DFT results

At the GGA-PBEsol level, brookite TiO₂ (+1% equibiaxial strain in (001), other strain components zero) shows a mean distance to the nearest neighbour of 1.886 Å, a shortest distance from O to its first shell of neighbours of 1.865 Å and a longest distance from O to its first shell of neighbours of 2.072 Å.

At the GGA-PBEsol level, MnIrAl2 (space group P4/mmm) (on the lattice of MnNiAl2) shows a mean distance to the nearest neighbour of 2.488 Å and a mean distance from the Ir site to its 8 nearest neighbours of 2.488 Å.

According to GGA-PBEsol, a 2D slab of BiSbTe₃ (-0.5% in-plane biaxial strain) has a mean distance to the nearest neighbour of 3.035 Å, a height between the outermost atoms of 7.470 Å, a shortest distance from Bi to its first shell of neighbours of 3.031 Å and a longest distance from Bi to its first shell of neighbours of 3.221 Å.

According to GGA-PBEsol, a 2D slab of MoTe₂ (-1.6% in-plane biaxial strain) has a mean distance to the nearest neighbour of 2.703 Å, a height between the outermost atoms of 4.139 Å, a shortest distance from Mo to its first shell of neighbours of 2.670 Å and a longest distance from Mo to its first shell of neighbours of 2.823 Å.

At the GGA-PBEsol level, orthorhombic CoWP (space group Pnma) (+5.4% shear, axes [001] and [100]) shows a mean distance to the nearest neighbour of 2.236 Å, a shortest distance from Co to its first shell of neighbours of 2.162 Å and a longest distance from Co to its first shell of neighbours of 2.338 Å.

At the GGA-PBEsol level, corundum-type Ga₂O₃ (+4.5% shear, axes [0001] and [11̄00]) shows a mean distance to the nearest neighbour of 1.921 Å, a shortest distance from Ga to its first shell of neighbours of 1.915 Å and a longest distance from Ga to its first shell of neighbours of 2.133 Å.

According to GGA-PBEsol, a 2D slab of WMo₂S₆ (+1.6% in-plane biaxial strain) has a mean distance to the nearest neighbour of 2.403 Å, a height between the outermost atoms of 3.092 Å, a shortest distance from Mo to its first shell of neighbours of 2.401 Å and a longest distance from Mo to its first shell of neighbours of 2.413 Å.

At the GGA-PBEsol level, tetragonal Sb₂POBr (space group P4/nmm) (cell parameters taken from Sb₂POCl) shows a mean distance to the nearest neighbour of 2.548 Å and a mean distance from the Br site to its 9 nearest neighbours of 3.151 Å.

At the r²SCAN+D3(BJ) level, beta-BiI (space group C2/m) (+1% equibiaxial strain in (100), other strain components zero) shows a mean distance to the nearest neighbour of 3.088 Å, a shortest distance from I to its first shell of neighbours of 3.117 Å and a longest distance from I to its first shell of neighbours of 3.131 Å.

At the GGA-PBEsol level, tetragonal BaCuPbO₄ (space group I4mm) (+2.25% equibiaxial strain in (100), other strain components zero) shows a mean distance to the nearest neighbour of 2.116 Å, a shortest distance from Ba to its first shell of neighbours of 2.611 Å and a longest distance from Ba to its first shell of neighbours of 2.852 Å.

At the GGA-PBE level, NaBiSn2O6 (space group P4mm) (on the lattice of NaBiTi2O6) shows a mean distance to the nearest neighbour of 2.054 Å and a mean distance from the Sn site to its first shell of neighbours of 1.944 Å.

At the GGA-PBE level, monoclinic ZrTiH₄ (space group C2/m) (-3% equibiaxial strain in (001), other strain components zero) shows a mean distance to the nearest neighbour of 1.914 Å, a shortest distance from Zr to its first shell of neighbours of 1.996 Å and a longest distance from Zr to its first shell of neighbours of 2.067 Å.

According to GGA-PBE, a 2D slab of SnZr₂S₆ has a mean distance to the nearest neighbour of 2.583 Å, a height between the outermost atoms of 2.926 Å, a lattice constant a of 6.398 Å and a mean distance from the Zr site to its 6 nearest neighbours of 2.582 Å.

According to GGA-PBE, ZrTaCN (space group R3m) (+4.5% biaxial strain in the (0001) plane, other dimensions held) has a mean distance to the nearest neighbour of 2.307 Å, a shortest distance from Zr to its first shell of neighbours of 2.359 Å and a longest distance from Zr to its first shell of neighbours of 2.411 Å.

According to GGA-PBEsol, hexagonal LiRh (space group P6̄m2) (-3% equibiaxial strain in (0001), other strain components zero) has a mean distance to the nearest neighbour of 2.557 Å, a shortest distance from Rh to its first shell of neighbours of 2.557 Å and a longest distance from Rh to its first shell of neighbours of 2.631 Å.

According to GGA-PBEsol, monoclinic Mg₄ZrSiO₈ (space group C2/m) (cell parameters taken from Mg₄ZrTiO₈) has a mean distance to the nearest neighbour of 1.922 Å and a mean distance from the Si site to its 6 nearest neighbours of 1.876 Å.

At the PBE+D3(BJ) level, trigonal HfTi₄Se₁₀ (space group P3̄m1) (+2.4% equibiaxial strain in (0001), other strain components zero) shows a mean distance to the nearest neighbour of 2.588 Å, a shortest distance from Ti to its first shell of neighbours of 2.572 Å and a longest distance from Ti to its first shell of neighbours of 2.574 Å.

According to PBE+D3(BJ), trigonal In₂Ga₂SSe₃ (space group P3m1) (ε = +1.5% along [11̄00], all other strain components zero) has a mean distance to the nearest neighbour of 2.547 Å, a shortest distance from In to its first shell of neighbours of 2.624 Å and a longest distance from In to its first shell of neighbours of 2.629 Å.

According to GGA-PBE, orthorhombic GaAlNP (space group Pmm2) (+1% equibiaxial strain in (001), other strain components zero) has a mean distance to the nearest neighbour of 2.099 Å, a shortest distance from P to its first shell of neighbours of 2.304 Å and a longest distance from P to its first shell of neighbours of 2.331 Å.

According to GGA-PBE, hexagonal Sc₂H₃P₃O₉ (space group P6₃/m) (+3.6% equibiaxial strain in (0001), other strain components zero) has a mean distance to the nearest neighbour of 1.553 Å, a shortest distance from O to its first shell of neighbours of 1.533 Å and a longest distance from O to its first shell of neighbours of 1.559 Å.

At the GGA-PBEsol level, rhombohedral AgCrSeTe (space group R3m) (+3% equibiaxial strain in (0001), other strain components zero) shows a mean distance to the nearest neighbour of 2.486 Å, a shortest distance from Te to its first shell of neighbours of 2.681 Å and a longest distance from Te to its first shell of neighbours of 2.837 Å.

At the GGA-PBEsol level, AuCu3-type ScIn₃ (space group Pm3̄m) (cell parameters taken from YIn₃) shows a mean distance to the nearest neighbour of 3.229 Å and a mean distance from the Sc site to its 12 nearest neighbours of 3.229 Å.

At the GGA-PBEsol level, InGaN2 (space group Cm) (+5.4% shear strain between [100] and [010]) shows a mean distance to the nearest neighbour of 1.996 Å, a shortest distance from Ga to its first shell of neighbours of 1.922 Å and a longest distance from Ga to its first shell of neighbours of 2.032 Å.

At the GGA-PBEsol level, tetragonal Cd₅SeTe₄ (space group I4/mmm) (ε = +2% along [110], all other strain components zero) shows a mean distance to the nearest neighbour of 2.901 Å, a shortest distance from Cd to its first shell of neighbours of 2.800 Å and a longest distance from Cd to its first shell of neighbours of 3.097 Å.

At the GGA-PBE level, a 2D slab of Sb₂SeTe₂ (+2% in-plane biaxial strain) shows a mean distance to the nearest neighbour of 2.995 Å, a height between the outermost atoms of 7.143 Å, a shortest distance from Te to its first shell of neighbours of 3.027 Å and a longest distance from Te to its first shell of neighbours of 3.201 Å.

According to GGA-PBEsol, Sc4CdPb (space group P-6m2) (+3% uniaxial strain along [1-100], other dimensions held) has a mean distance to the nearest neighbour of 2.975 Å, a shortest distance from Pb to its first shell of neighbours of 2.927 Å and a longest distance from Pb to its first shell of neighbours of 3.389 Å.

At the GGA-PBEsol level, cubic Ti₃InN (space group Pm3̄m) (ε = +2.25% along [110], all other strain components zero) shows a mean distance to the nearest neighbour of 2.257 Å, a shortest distance from N to its first shell of neighbours of 2.075 Å and a longest distance from N to its first shell of neighbours of 2.099 Å.

According to r2SCAN meta-GGA, hexagonal TaVN₂ (space group P6̄) (ε = +1.5% along [11̄00], all other strain components zero) has a mean distance to the nearest neighbour of 2.044 Å, a shortest distance from Ta to its first shell of neighbours of 2.017 Å and a longest distance from Ta to its first shell of neighbours of 2.131 Å.

At the GGA-PBE level, cubic Ag₃Sn (space group Pm3̄m) (cell parameters taken from Pt₃Sn) shows a mean distance to the nearest neighbour of 2.871 Å and a mean distance from the Ag site to its 12 nearest neighbours of 2.871 Å.

According to GGA-PBEsol, monoclinic Pb₄SnS₂Te₃ (space group C2/m) (+1% equibiaxial strain in (001), other strain components zero) has a mean distance to the nearest neighbour of 2.999 Å, a shortest distance from Te to its first shell of neighbours of 3.125 Å and a longest distance from Te to its first shell of neighbours of 3.299 Å.

At the PBE+D3(BJ) level, trigonal NbW₂ReSe₈ (space group P3m1) (+1.5% shear, axes [112̄0] and [11̄00]) shows a mean distance to the nearest neighbour of 2.540 Å, a shortest distance from Re to its first shell of neighbours of 2.504 Å and a longest distance from Re to its first shell of neighbours of 2.528 Å.

According to GGA-PBE, CoNiAl2 (space group P4/mmm) (+1.5% shear strain between [100] and [001]) has a mean distance to the nearest neighbour of 2.472 Å, a shortest distance from Al to its first shell of neighbours of 2.465 Å and a longest distance from Al to its first shell of neighbours of 2.896 Å.